Computed values

Crystal  Symmetry  Method  Remark  Formation energy per atom [eV atom⁻¹]
TiBrCl  Cm  SCAN  doubtful: it includes the strain energy of another functional's geometry  -1.59